amorphous phase of In-Ga-Zn-O with 4:1:1 cation stoichiometry, In atom (bonded to 5 O; 3.12 Å from the defect) at interstitial H (charge +1; as a hydroxyl; nearest metals Zn at 2.4 Å, Ga at 2.5 Å, In at 2.6 Å, In at 2.8 Å and In at 2.9 Å) by r²SCAN (remark: not checked against measurements; a learned potential made the glass; without the cell's charged background, about 0.2 eV higher per unit of positive charge; with the core hole its sign may differ) => initial-state chemical shift of the In 1s binding energy from its mean in the defect-free film 0.22 eV, initial-state contribution to the In 1s binding energy shift, referenced to the same atom with no defect present 0.06 eV
amorphous InZnO_x (In/Zn = 5/1), In atom (bonded to 5 O; 3.75 Å from the defect) at interstitial H (charge -1; as a hydroxyl; nearest metals In at 2.5 Å, In at 2.6 Å, In at 2.6 Å, In at 2.8 Å and In at 2.9 Å) by r²SCAN (remark: not checked against measurements; a learned potential made the glass; it may ionize in a larger cell; metals trap two of the electrons, and in HSE06 such forms are almost never as stable as charge +1; without the cell's charged background, about 0.2 eV higher per unit of positive charge; with the core hole its sign may differ) => initial-state chemical shift of the In 1s binding energy from its mean in the defect-free film 0.14 eV, initial-state contribution to the In 1s binding energy shift, referenced to the same atom with no defect present 0.12 eV
amorphous In-Zn oxide (In:Zn = 2:1), In atom (bonded to 6 O; 3.93 Å from the defect) at an O vacancy holding two H (charge 0; as two H on metals; the missing O was bonded to 2 In and 2 Zn; nearest metals Zn at 2.1 Å, In at 2.3 Å, In at 2.5 Å, In at 3.0 Å and Zn at 3.3 Å) by r²SCAN (remark: not checked against measurements; a learned potential made the glass; includes a lasting rearrangement of the glass; with the core hole its sign may differ) => initial-state chemical shift of the In 1s binding energy from its mean in the defect-free film -0.44 eV, initial-state contribution to the In 1s binding energy shift, referenced to the same atom with no defect present -0.30 eV
amorphous InGaO_x (In/Ga = 2/1), In atom (bonded to 6 O; 3.39 Å from the defect) at an O vacancy (charge +2; the missing O was bonded to 2 In and 1 Ga; nearest metals Ga at 2.0 Å, In at 2.0 Å, In at 2.5 Å, In at 3.4 Å and In at 3.4 Å) by r²SCAN (remark: not checked against measurements; a learned potential made the glass; without the cell's charged background, about 0.2 eV higher per unit of positive charge; with the core hole its sign may differ) => initial-state chemical shift of the In 1s binding energy from its mean in the defect-free film -0.16 eV, initial-state contribution to the In 1s binding energy shift, referenced to the same atom with no defect present 0.13 eV
amorphous InGaO_x (In/Ga = 1/1), In atom (bonded to 4 O; to 5 O without the defect; 2.69 Å from the defect) at an O vacancy holding two H (charge +2; as one H on metal and a hydroxyl; the missing O was bonded to 3 In and 1 Ga; nearest metals In at 2.0 Å, In at 2.2 Å, Ga at 2.4 Å, In at 2.8 Å and In at 3.8 Å) by r²SCAN (remark: not checked against measurements; a learned potential made the glass; without the cell's charged background, about 0.2 eV higher per unit of positive charge; with the core hole its sign may differ) => initial-state chemical shift of the In 1s binding energy from its mean in the defect-free film 0.51 eV, initial-state contribution to the In 1s binding energy shift, referenced to the same atom with no defect present 0.33 eV
amorphous phase of In-Ga-Zn-O with 3:1:1 cation stoichiometry, In atom (bonded to 5 O; to 6 O without the defect; 2.58 Å from the defect) at an O vacancy (charge 0; the missing O was bonded to 4 In; nearest metals In at 1.9 Å, In at 2.3 Å, In at 2.6 Å, In at 2.6 Å and In at 2.8 Å) by r²SCAN (remark: not checked against measurements; a learned potential made the glass; it may ionize in a larger cell; with the core hole its sign may differ) => initial-state chemical shift of the In 1s binding energy from its mean in the defect-free film 0.16 eV, initial-state contribution to the In 1s binding energy shift, referenced to the same atom with no defect present 0.04 eV
amorphous InGaO_x (In/Ga = 3/1), In atom (bonded to 6 O; 2.77 Å from the defect) at interstitial H (charge -1; as a hydroxyl; nearest metals Ga at 2.3 Å, In at 2.6 Å, In at 2.8 Å, Ga at 3.0 Å and In at 3.3 Å) by r²SCAN (remark: not checked against measurements; a learned potential made the glass; the structure isn't a minimum in HSE06; it may ionize in a larger cell; metals trap two of the electrons, and in HSE06 such forms are almost never as stable as charge +1; includes a lasting rearrangement of the glass; without the cell's charged background, about 0.2 eV higher per unit of positive charge; with the core hole its sign may differ) => initial-state chemical shift of the In 1s binding energy from its mean in the defect-free film -0.14 eV, initial-state contribution to the In 1s binding energy shift, referenced to the same atom with no defect present 0.09 eV
amorphous In2O3, In atom (bonded to 5 O; to 4 O without the defect; 2.54 Å from the defect) at interstitial H (charge -1; as a hydroxyl; nearest metals In at 2.5 Å, In at 2.6 Å, In at 2.8 Å, In at 2.9 Å and In at 3.0 Å) by r²SCAN (remark: not checked against measurements; a learned potential made the glass; it may ionize in a larger cell; metals trap two of the electrons, and in HSE06 such forms are almost never as stable as charge +1; includes a lasting rearrangement of the glass; without the cell's charged background, about 0.2 eV higher per unit of positive charge; with the core hole its sign may differ) => initial-state chemical shift of the In 1s binding energy from its mean in the defect-free film 0.17 eV, initial-state contribution to the In 1s binding energy shift, referenced to the same atom with no defect present -0.17 eV